{"formula": "SrPd2Au4", "sg": "I4/mmm", "xc": "PET-MAD-S 1.6 (machine-learned potential)", "bulk modulus K [GPa]": 102}